When hureaulite (Mn5(HPO4)2(PO4)2·4H2O) is calculated with r2SCAN+U, the conduction-band effective mass is 0.49 m0.

We ran r2SCAN+rVV10 on C12H16Cl2CuN4O8 in P-1 and found that its ΔEf is -0.15 eV per atom.

When Y2ScIn3Te6 in C2/m is calculated with r2SCAN+rVV10, the Y 4d PDOS at EF (states/eV/Y atom) is 0.12, the Sc 3d PDOS at EF (states/eV/Sc atom) is 0.20, the In 5s PDOS at EF (states/eV/In atom) is 0.004, the In 5p PDOS at EF (states/eV/In atom) is 0.004, the Te 5s PDOS at EF (states/eV/Te atom) is 0.001 and the Te 5p PDOS at EF (states/eV/Te atom) is 0.008.

We ran r2SCAN on NaAg2InF8 in I422 and found that its electric field gradient Vzz at In is 2.28 ×10²¹ V/m², its In quadrupolar asymmetry parameter ηQ is 0.00, its modulus of the indium nuclear quadrupole coupling e²Qq/h is 42.6 MHz, its highest In NQR frequency is 7.09 MHz, its electric field gradient Vzz at F is 9.83 ×10²¹ V/m² and its F quadrupolar asymmetry parameter ηQ is 0.52.

When ScRu2In in P4/mmm is calculated with r2SCAN, the average volume of scandium atoms by Bader partitioning is 9.8 Å³, the average volume of ruthenium atoms by Bader partitioning is 19.8 Å³ and the average volume of indium atoms by Bader partitioning is 16.0 Å³.

When SmCoC2 in Cc is calculated with r2SCAN, the shear modulus of elasticity is 93.4 GPa, the Young's modulus of elasticity is 238 GPa, the Poisson's ratio σ is 0.28, the density is 7.75 g/cm³, the bulk modulus B is 175 GPa and the elastic anisotropy index Aᵁ is 0.25.

When Sr2MnO3S in P4/nmm is calculated with r2SCAN, the electric field gradient Vzz at Mn is -2.62 ×10²¹ V/m², the Mn quadrupolar asymmetry parameter ηQ is 0.25, the modulus of the manganese nuclear quadrupole coupling e²Qq/h is 20.9 MHz, the highest Mn NQR frequency is 6.19 MHz, the electric field gradient Vzz at S is 9.00 ×10²¹ V/m² and the S quadrupolar asymmetry parameter ηQ is 0.04.

When TlFeO2Br2 in Pmm2 is calculated with r2SCAN+U+rVV10, the me*[001] is 0.49 m0, the me* along a is 0.51 m0 and the electron effective mass along [010] is 0.55 m0.

When C30H22N8O2 in P-1 is calculated with r2SCAN+rVV10, the splitting of the top two valence bands is 0.11 eV.

When Ti3Ni4Bi2Sb2 in I-42m is calculated with r2SCAN, the volume per atom is 18.9 Å³ per atom.

When BaZn2AlSn in I4mm is calculated with r2SCAN, the number of electrons in occupied 5p states per Ba atom is 6.0, the normalized first moment of the occupied Ba 5p projected density of states about EF is -13.46 eV, the number of electrons in occupied 3d states per Zn atom is 10, the normalized first moment of the occupied Zn 3d projected density of states about EF is -7.36 eV, the number of electrons in occupied 3p states per Al atom is 3.0 and the normalized first moment of the occupied Al 3p projected density of states about EF is -2.36 eV.

We ran r2SCAN shifted to the HSE06 gap on yttrium indium oxide in Pnma and found that its refractive index at 589 nm for light polarized along a is 2.04, its refractive index nb at 589 nm is 2.00 and its nc(589 nm) is 2.04.